First-principles data

r²SCAN+rVV10 gives P-62m Pt2Ge(10-10) on P63/mmc Pt2Si3(0001) a work of separation of 3.01 J/m², a shortest distance across of 2.26 Å and a contact potential of 0.773 eV.
r²SCAN+rVV10 with HSE06 band edges predicts that the SiC(100) [F-43m]/Ge(100) heterointerface, lattice match 2 has a valence offset (film less substrate) of -1.79 eV and a conduction offset (film less substrate) of -0.232 eV.
r²SCAN+rVV10 predicts that InGaSb<sub>2</sub>(112) [zincblende (110)] covered by Ni<sub>2</sub>Si(001) has a shortest distance across of 2.47 Å and an interface dipole of 0.239 eV.
r²SCAN+rVV10 predicts that GaSb(110) covered by MgF<sub>2</sub>(110) has a work of separation of 0.222 J/m², a shortest distance across of 2.28 Å and an interface dipole of 0.0479 eV.